Simulation summary

reaction Ir(acac)(CO)2* + H* → Ir(CO)2* + Hacac* on Si-terminated IrSi(011) (axes b < a < c), Hacac: acetylacetone (enol), acac: acetylacetonate; harmonic transition-state theory on RPBE//rev-vdW-DF2 (remark: only an estimate, as no saddle converged); log10 of the site-normalized forward rate constant in s⁻¹ at unit coverages, 200 °C 4.0; log10 of the site-normalized forward rate constant in s⁻¹ at unit coverages, 300 °C 5.7; log10 of the site-normalized forward rate constant in s⁻¹ at unit coverages, 400 °C 7.0; log10 of the reverse reaction rate per site in s⁻¹ at unit coverages and 300 °C -1.5
conversion of the ring species cyclo[CCHCH2CHCHCHCH2CH]* to cyclo[CCCH2CHCHCHCH2CH]* with release of H* onto Rh(111); harmonic transition-state theory on rev-vdW-DF2 (remark: this method missed its lab check on barriers); log10 of the forward rate constant in s⁻¹ at 200 °C 9.4; log10 of the forward rate constant in s⁻¹ at 300 °C 10.1; log10 of the forward rate constant in s⁻¹ at 400 °C 10.5; log10 of the reverse reaction rate per site in s⁻¹ at unit coverages and 300 °C 8.0
the reaction Ru(Me-amd)(CO)2* → Ru(Me-amd)(CO)* + CO* on Ru(10-15), Me-amd: N,N'-dimethylacetamidinate; harmonic transition-state theory on optB88-vdW//rev-vdW-DF2 (remark: the same calculation in rev-vdW-DF2 missed its lab check on barriers); log10 of the forward rate constant in s⁻¹ at 200 °C 12.4; log10 of the forward rate constant in s⁻¹ at 300 °C 12.5; log10 of the forward rate constant in s⁻¹ at 400 °C 12.6; log10 of the reverse reaction rate per site in s⁻¹ at unit coverages and 300 °C 11.9
cleavage of hydrogen from surface-bound CH3C(CH2)N, with CH3C(CH)N and H both staying adsorbed, on Mo3Si(110) terminated by silicon; harmonic transition-state theory on rev-vdW-DF2 (remark: this method missed its lab check on barriers); log10 of the forward rate constant in s⁻¹ at 200 °C 4.7; log10 of the forward rate constant in s⁻¹ at 300 °C 6.2; log10 of the forward rate constant in s⁻¹ at 400 °C 7.2; log10 of the reverse reaction rate per site in s⁻¹ at unit coverages and 300 °C 6.4
reaction NH* + O* → OH* + N* on Mo/Si-terminated tetragonal MoSi2(110); harmonic transition-state theory on RPBE//rev-vdW-DF2; log10 of the site-normalized forward rate constant in s⁻¹ at unit coverages, 200 °C 0.0; log10 of the site-normalized forward rate constant in s⁻¹ at unit coverages, 300 °C 2.2; log10 of the site-normalized forward rate constant in s⁻¹ at unit coverages, 400 °C 3.8; log10 of the reverse reaction rate per site in s⁻¹ at unit coverages and 300 °C 6.9
dissociation of MoO(HCl)NCl2* into MoONCl2* and HCl* on Mo/N-terminated β-Mo2N(001); harmonic transition-state theory on r2SCAN+rVV10//rev-vdW-DF2 (remark: the same calculation in rev-vdW-DF2 missed its lab check on barriers; the surface itself rearranges; only an estimate, as no saddle converged); log10 of the forward rate constant in s⁻¹ at 200 °C -18.7; log10 of the forward rate constant in s⁻¹ at 300 °C -13.1; log10 of the forward rate constant in s⁻¹ at 400 °C -9.1; log10 of the reverse reaction rate per site in s⁻¹ at unit coverages and 300 °C -16.1
reaction Mo(cyclo[C(CHCH3)CHCHCHCHCH])(PhEt)* → Mo(PhEt)* + cyclo[C(CHCH3)CHCHCHCHCH]* on Mo(111), PhEt: ethylbenzene; harmonic transition-state theory on RPBE//rev-vdW-DF2 (remark: the barrier may be too low, as DFT didn't follow the whole path); log10 of the forward rate constant in s⁻¹ at 200 °C 8.2; log10 of the forward rate constant in s⁻¹ at 300 °C 9.0; log10 of the forward rate constant in s⁻¹ at 400 °C 9.6; log10 of the reverse reaction rate per site in s⁻¹ at unit coverages and 300 °C 2.2
the reaction SiCl3F* → SiCl2F* + Cl* on Si-terminated NiSi2(111); harmonic transition-state theory on rev-vdW-DF2 (remark: this method missed its lab check on barriers); log10 of the forward rate constant in s⁻¹ at 200 °C 4.4; log10 of the forward rate constant in s⁻¹ at 300 °C 5.8; log10 of the forward rate constant in s⁻¹ at 400 °C 6.7; log10 of the reverse reaction rate per site in s⁻¹ at unit coverages and 300 °C -2.3; log10 of the reactive sticking coefficient at 300 °C -7.3
AlBr* + H* → Al* + HBr* on Al/Sc-terminated Al3Sc(111); harmonic transition-state theory on optB88-vdW//rev-vdW-DF2 (remark: the same calculation in rev-vdW-DF2 missed its lab check on barriers; only an estimate, as no saddle converged); log10 of the site-normalized forward rate constant in s⁻¹ at unit coverages, 200 °C -5.0; log10 of the site-normalized forward rate constant in s⁻¹ at unit coverages, 300 °C -1.5; log10 of the site-normalized forward rate constant in s⁻¹ at unit coverages, 400 °C 0.9
the reaction Ni(CH2CHCH2)2* → Ni(CH2CHCH2)(CH2CCH2)* + H* on Ni-terminated δ-Ni2Si(100) (axes b < a < c); harmonic transition-state theory on rev-vdW-DF2 (remark: this method missed its lab check on barriers); log10 of the forward rate constant in s⁻¹ at 200 °C 5.7; log10 of the forward rate constant in s⁻¹ at 300 °C 7.0; log10 of the forward rate constant in s⁻¹ at 400 °C 7.9; log10 of the reverse reaction rate per site in s⁻¹ at unit coverages and 300 °C 7.2; log10 of the reactive sticking coefficient at 300 °C 0.0
the reaction cyclo[C(CH2CH3)CH2CH2CH2CH2]* → cyclo[C(CH2CH3)CH2CH2CH2CH]* + H* on Ni(111); harmonic transition-state theory on optB88-vdW//rev-vdW-DF2 (remark: the same calculation in rev-vdW-DF2 missed its lab check on barriers); log10 of the forward rate constant in s⁻¹ at 200 °C 9.9; log10 of the forward rate constant in s⁻¹ at 300 °C 10.4; log10 of the forward rate constant in s⁻¹ at 400 °C 10.8; log10 of the reverse reaction rate per site in s⁻¹ at unit coverages and 300 °C 5.4
the reaction PFO* → PF* + O* on Ir(111); harmonic transition-state theory on RPBE//rev-vdW-DF2; log10 of the forward rate constant in s⁻¹ at 200 °C -4.7; log10 of the forward rate constant in s⁻¹ at 300 °C -1.6; log10 of the forward rate constant in s⁻¹ at 400 °C 0.6; log10 of the reverse reaction rate per site in s⁻¹ at unit coverages and 300 °C 2.1